Calculations on Mo segregated at the Σ9 (114)[1-10] symmetric tilt grain boundary in fcc Rh (site of lowest segregation energy, one solute atom per 1.23 nm²) with r²SCAN yield a shortest Mo-Rh distance from the solute of 2.55 Å, a Bader charge of the Mo solute of 1.08 e and a Voronoi volume of the Mo solute of 13.9 Å³.